First-principles data

Within hybrid DFT (HSE06), interstitial O near the interface of orthorhombic Hf0.5Zr0.5O2(100) on amorphous Al2O3 (0.6 Å into the orthorhombic Hf0.5Zr0.5O2 from interface 1, bonded to 1 Hf + 1 O + 1 Zr at charge 0, bonded to 2 Al + 1 Hf + 1 Zr at charge -2) (remark: one site in one model; a metastable level; the defect moves or rebonds away from this site; its depth differs with its charge; this method missed its lab check; includes rebonding) is found to have an optical (-1 → -2) transition level above the o-Hf0.5Zr0.5O2 VBM of 3.78 eV, a lattice relaxation energy following the vertical -1 → -2 transition of 1.77 eV, an optical (-2 → -1) transition level above the o-Hf0.5Zr0.5O2 VBM of 0.42 eV, a lattice relaxation energy following the vertical -2 → -1 transition of 1.59 eV and a mass-weighted distortion ΔQ (-1/-2) of 8.0 amu^½ Å.